Compound & System & Method & Remark & Free-surface segregation energy from a substitutional site in bulk Mo (negative if bound) (solute on the Mo fracture surface) [eV] \\
\hline
Cr at the coincidence interface of Mo(001) with TiN(001) & one solute atom per 0.79 nm², matched at 8:9 surface cells, rotated by 45°, TiN strained by -0.7% and -0.7% & DFT (r2SCAN) & not checked against measurements; an idealized interface, with no sites tried inside the TiN & -0.92 \\